Computed values

With DFT-r2SCAN, we obtain for Co diffusion along the [1-210] symmetric tilt boundary with a (20-21) boundary plane in hcp Ru (remark: this method missed its lab check) an energy of substitutional Co relative to the lowest-energy Co configuration there of 0.00 eV and an excess energy of the Co_Ru–V_Ru defect complex over the most favorable Co state there of 1.86 eV.
With RPBE-D3//r2SCAN+rVV10, we obtain for SiCl2 adsorbed on bare monoclinic ZrO2(-111) (coverage 0.75 per nm², intact) (remark: not checked against measurements) an E<sub>ad</sub> (negative values indicate attraction to the surface) of -2.44 eV.
With PBEsol ΔSCF on HSE06 geometries, we obtain for a Hf atom (bonded to 6 O at 2.07 to 2.37 Å; 2.0 Å from the defect's centre; 4.2 Å into the monoclinic HfO2 from the interface) at an O vacancy (charge -2; 5.9 Å into the monoclinic HfO2 from the interface) in a stack of m-HfO<sub>2</sub>(001) on a-SiO<sub>2</sub> (remark: atoms' shifts narrowly missed their lab check; one small model of the interface; the frozen core made Hf's shifts 21% too large in test molecules) a Hf 4f XPS chemical shift from the mean line inside the monoclinic HfO<sub>2</sub> layer of the defect-free stack of -1.82 eV, an initial-state part of the Hf 4f XPS chemical shift, measured from the mean line position within the monoclinic HfO<sub>2</sub> with the defect absent of -1.03 eV and a screening part of the Hf 4f XPS chemical shift, measured from the mean line position within the monoclinic HfO<sub>2</sub> with the defect absent of -0.79 eV.
Calculations on an In atom (bonded to 4 O; 3.74 Å from the defect) at an O vacancy with one H 2.2 Å away (charge -1; as H on metal; the missing O was bonded to 1 In and 3 Zn; the metals nearest to the vacant site are Zn at 1.5 Å, In at 1.9 Å, Zn at 2.4 Å, Zn at 2.5 Å and Zn at 3.7 Å) in amorphous In-Ga-Zn oxide (In:Ga:Zn = 2:1:2) with LAK on r2SCAN geometries (remark: such values missed their lab check, which had only other elements; a learned potential made the glass; metals trap two of the electrons, and in HSE06 such forms are almost never as stable as charge +1) yield a ¹¹⁵In quadrupolar coupling constant C_Q of 262 MHz.
Calculations on the gas-phase ligand exchange WH2Cp2 + Al(N(CH3)2)3 → WH(N(CH3)2)Cp2 + AlH(N(CH3)2)2 with PW6B95-D3(BJ)//ωB97X-D3(BJ) (remark: not checked against measurements; the saddle lies below the separated products) yield an enthalpy of the singlet transition state relative to the separated reactants at 298 K of 89.9 kJ mol⁻¹.
With DFT-r2SCAN, we obtain for calcium-doped Hf<sub>0.5</sub>Zr<sub>0.5</sub>O<sub>2</sub> in the polar Pca2_1 phase, Ca on 6.25% of cation sites with compensating V_O on 3.12% of O sites ((001) layer, +2% biaxial strain, one quasi-random Hf<sub>15</sub>Zr<sub>15</sub>Ca<sub>2</sub>O<sub>62</sub> structure, lowest polarization-inversion path found with no constraint on the path, 32 formula units) (remark: not checked against measurements; its saddle is one of uniform reversal) a barrier height for polarization switching of 26.7 meV per formula unit.
With DFT-HSE06, we obtain for the Mg–C complex (Mg<sub>Si</sub>–C<sub>Si</sub>) in 4H-silicon carbide (h and k Si sites, moment 2 μB for q = 0 and 1 μB for q = -1, metastable structure for q = -1) (remark: the spin is unsure; such barriers missed their lab check, and real ones can be far lower) a Marcus activation energy for hole capture by the defect in charge state -1 of 0.11 eV.
Calculations on aqueous-phase rupture of the Si–O linkage by H<sub>3</sub>PO<sub>4</sub> in aluminum silicate modeled as the cluster Si(OH)<sub>3</sub>-OAl(OH)<sub>2</sub>(H<sub>2</sub>O) (plus 3 explicit H2O, etchant conc. 1 M, proceeding associatively) with ωB97M-V/C-PCM//B3LYP-D4 (remark: this method missed its lab check; includes the metal's uptake of water; the metal may hold too few waters; forms with a further bridge, which can be much lower, were left out) yield a Gibbs energy change ΔG for forming the prereaction complex from the separated reactants at 25 °C of -12.9 kJ mol⁻¹, a ΔG<sub>TS1</sub> referenced to the separate reactants (Si–O bond making and H transfer, T = 25 °C) of 28.1 kJ mol⁻¹, a ΔG<sub>IM</sub> relative to the sum of the isolated reactants (adduct intermediate, T = 25 °C) of 14.9 kJ mol⁻¹ and a Gibbs energy at 25 °C of the second transition state, where the silicon–oxygen bond breaks, referenced to infinitely separated reactants of 35.9 kJ mol⁻¹.
Calculations on Sr-substituted ZnO (P63mc, Zn-site dopant fraction 1.39%, dopant density 5.9×10²⁰ cm⁻³) (regularly spaced neutral dopants, constrained to the pristine r2SCAN cell, no SO coupling) with TASK on r2SCAN geometries (remark: not checked against measurements) yield a number of free carriers each dopant contributes to the host bands of 0.00.
Calculations on an H atom (neighbours Zn at 1.61 Å (which has 2 O), Zn at 2.00 Å (4 O); nearest O at 2.47 and 2.80 Å) at an O vacancy with one H 2.2 Å away (charge -1; as H on metal; the missing O was bonded to 1 Ga and 2 Zn; the metals nearest to the vacant site are Zn at 1.6 Å, Ga at 1.7 Å, Zn at 1.7 Å, Zn at 2.7 Å and Zn at 3.3 Å) in amorphous InGaZnO<sub>4</sub> with LAK on r2SCAN geometries (remark: such values missed their lab check, which had only other elements; a learned potential made the glass; it may ionize in a larger cell; metals trap two of the electrons, and in HSE06 such forms are almost never as stable as charge +1) yield a ²H QCC (C_Q) of 0.069 MHz and a quadrupolar asymmetry of 0.07.
With ωB97X-D3(BJ), we obtain for the transition state of the gas-phase oxidative addition Mo(EtCp)2 + SiH4 → MoH(EtCp)2(SiH3) (along the triplet reaction path) a distance between the Si and H atoms of the bond being broken of 1.60 angstrom, a Mayer bond index of the breaking Si···H bond of 0.61, a forming Mo–Si bond length of 2.69 angstrom, a Mayer bond order of the forming Mo-Si bond of 0.53, a forming Mo–H bond length of 1.99 angstrom and a Mayer bond order of the forming Mo-H bond of 0.32.
With transition-state theory on PBEsol, we obtain for a single In atom adsorbed at a close-packed step of Nb(110) (remark: the same calculation in r2SCAN+rVV10 missed its lab check on barriers) a hop frequency per pathway for crossing the descending step at 25 °C of 180 s⁻¹, a hop frequency per pathway for crossing the descending step at 100 °C of 18000 s⁻¹, a hop frequency per pathway for crossing the descending step at 250 °C of 3.5e+06 s⁻¹ and a hop frequency per pathway for crossing the descending step at 400 °C of 6.6e+07 s⁻¹.
Calculations on Al(C<sub>2</sub>H<sub>5</sub>)<sub>2</sub>(CH<sub>3</sub>O) adsorbed on Al-terminated D023-ZrAl<sub>3</sub>(110) with optB88-vdW//rev-vdW-DF2 (remark: the same calculation in rev-vdW-DF2 missed its lab check; some starts fell apart, so it may be short-lived) yield an adsorption energy, with more negative values meaning stronger binding of -2.09 eV and a ΔE<sub>form</sub> (ref. Al(s), CH<sub>4</sub>(g), H<sub>2</sub>O(g), H<sub>2</sub>(g)) of 0.90 eV.
With B2GP-PLYP-D3(BJ)//ωB97X-D3(BJ), we obtain for the gas-phase dissociation Zr(OMe)4(OMe2) → Zr(OMe)3(OMe2) + OCH3 (remark: not checked against measurements) a 0 K bond dissociation energy of 4.93 eV.
Calculations on the reaction Mn(PF3)2* + 2 Cl* → Mn vacancy + MnCl2(PF3)2(g) at a top Mn atom (originally bonded to 5 Cl) on MnCl<sub>2</sub>(10-14) (surface unit cell of 1.58 nm²) with HSE06-D3(BJ)//r2SCAN+rVV10 (remark: not checked against measurements; a state may be metastable) yield an energy required for desorption of the etch product of 2.42 eV.
Calculations on amorphous In-Zn-O (In:Zn = 1:1) containing one interstitial O<sub>2</sub> molecule with DFT-r2SCAN (remark: a learned potential made the glass; not checked against measurements, and a related check on crystals missed) yield a standard deviation of the transition level ε(0/-2) over void-adjacent sites of 0.16 eV and a standard deviation of the transition level ε(0/-1) over void-adjacent sites of 0.21 eV.